Calculated properties

Cu2Al (space group P-3m1), (10-10) surface, 14.2 Å film by r²SCAN+D3(BJ)-ATM (remark: doubtful: the cells may differ in a second way, such as a distortion that only some of them made, so their differences needn't come from the stated change) → E_vac − EF 4.37 eV